{"formula": "amorphous WO3", "case": "reaction W-O + H2 → W-H + H-O of one molecule with one W-O bond, at one 1.83 Å bond picked as typical, with the attacked W bonded to 6 O, and the leaving O to 2 W at an angle of 112° to the bond", "xc": "r2SCAN+rVV10", "remark": "a learned potential made the glass; its cells are open ones, with large voids; reducing the cations instead may be far more favourable; the attacked bond doesn't fully break", "change in zero-point energy from the isolated gas molecule and empty glass to the transition state [eV]": 0.12, "zero-point vibrational energy correction to the reaction energy (isolated molecule and bare glass as reactants) [eV]": 0.27}
{"formula": "amorphous mixed oxide of indium, gallium and zinc in the atomic proportions 2:3:1", "case": "O atom (bonded to 3 In at 2.01 to 2.16 Å), defect-free, quenched sample 8", "xc": "LAK on r2SCAN geometries", "remark": "such values missed their lab check; a learned potential made the glass", "¹⁷O quadrupole coupling C_Q (eQV_zz/h) [MHz]": 4.05}
{"formula": "zinc-blende GaP", "case": "complex formed by H in an interstitial position and an O atom occupying a P lattice site, charge +1, spin 1/2, about Cs symmetry, nucleus: Ga with 4 P at 2.35 to 2.36 Å, 3.73 Å from the atom with the most spin, mean of 2 alike", "xc": "PBEsol on HSE06 geometries", "remark": "this charge is never the stable one", "spin-up minus spin-down electron count in the atom's Voronoi cell [electrons]": 0.019}
{"formula": "α-cristobalite SiO2(101) with 4.9 ≡Si-OH per nm² (one OH per surface Si bearing it)", "case": "etch step (*O)3SiF + HF(g) + NH3(g) → (*O)2SiF2 + *OH + NH3(g) (HF breaking the Si-O back bond, with NH3 as the proton's relay), 1.63 nm² cell", "xc": "rev-vdW-DF2//r2SCAN+rVV10", "remark": "not checked against measurements; a proton is already shared or passed in the adsorbed state", "total co-adsorption energy of the two molecules in the initial state, negative for binding [eV]": -1.62}
{"formula": "amorphous Si3N4 at surface coverages of 4.3 nm⁻² for NH2 and 4.3 nm⁻² for NH", "case": "band of the torsion of NH2 bonded to Si (mixed with the wag of NH2 bonded to Si; one mode per cell) at the reacting site after the step N-H* + HfCl4 → N-HfCl3* + HCl, 1.2 nm² cell", "xc": "PBEsol", "remark": "not checked against measurements; one small patch, and a learned potential made the glass; the product may have lower forms; less sure, as it couples to atoms that were held", "absolute IR intensity A per cell (E-field perpendicular to the surface) [km/mol]": 0.6}
{"formula": "reaction SiHCl3* → SiCl3* + H* on Si-terminated Mo3Si(110) precovered with 3.0 CO per nm²", "case": "1.35 nm² cell", "xc": "optB88-vdW//rev-vdW-DF2", "remark": "the same calculation in rev-vdW-DF2 missed its lab check on clean surfaces' barriers; any barrier to entering the layer is left out", "energy of the activated complex relative to the reactant in the gas phase [eV]": -0.52}
{"formula": "subsurface B interstitial at the Si-terminated TaSi2(10-12) surface", "case": "1.0 B atoms/nm², most stable site 2.15 to 4.3 Å deep", "xc": "rev-vdW-DF2", "r(B–nearest Ta) [Å]": 2.52}
{"formula": "gas-phase oxidative addition CuCp + SiH4 → CuH(SiH3)Cp", "xc": "CCSD(T)//ωB97X-D3(BJ)", "remark": "the same calculation in ωB97M-V missed its lab check on transition metals' reaction enthalpies; a species has a lower, rearranged form; a species is a high-lying triplet, not what would really form", "enthalpy change from reactants to products at 298 K [kJ mol⁻¹]": 184.3}
{"formula": "gaseous nitrous oxide (N2O)", "case": "N atom (bonded to N), isolated molecule", "xc": "CCSD(T) with a fixed core hole on r2SCAN+rVV10 geometries", "N 1s core-level shift with respect to N bound to 3 H atoms in gaseous NH3 [eV]": 3.14}
{"formula": "the reaction Ru(Me-amd)2(CO)2* → Ru(Me-amd)2(CO)* + CO* on Ru(10-15) precovered with 5.9 Al per nm²", "case": "1.69 nm² cell, Me-amd: N,N'-dimethylacetamidinate", "xc": "r2SCAN+rVV10//rev-vdW-DF2", "remark": "the same calculation in rev-vdW-DF2 missed its lab check on clean surfaces' barriers; only an estimate, as no saddle converged; further bonds break past the saddle", "activation energy (Ea) relative to the adsorbed reactant state [eV]": 0.42, "energy of the activated complex relative to the reactant in the gas phase [eV]": -4.29}
{"formula": "gaseous SiMe(NH2)3", "case": "name: triamino(methyl)silane", "xc": "binary-encounter-Bethe (BEB) theory on G0W0 levels//ωB97X-D3(BJ)", "remark": "not checked against measurements", "electron ionization (EI) cross-section peak energy [eV]": 74}
{"formula": "adsorbed Fe3 cluster on the basal plane of monolayer 1T-HfS2", "case": "lowest form found, unreacted with the surface", "xc": "rev-vdW-DF2", "remark": "the same calculation in r2SCAN+rVV10 missed its lab check; a much lower form may have been missed; rests on an intact structure that is metastable against reacting with the surface; the heaped form may be barely stable, or a saddle", "energy cost of splitting off one atom as an isolated adatom [eV]": 0.04}